{"formula": "TiPbSr2O6", "sg": "P4mm", "case": "applied [110]–[001] shear of +4.5%", "xc": "PBE", "remark": "doubtful: the result may have an error that comes from the set-up or the analysis", "d_max from Sr to its first coordination shell [Å]": 2.965}
{"formula": "ZrSr2O4", "sg": "Pbam", "case": "(010) plane strained biaxially by +1%", "xc": "PBE", "d_max from Sr to its first coordination shell [Å]": 2.934, "strain component in the direction normal to (010) [%]": -1.024}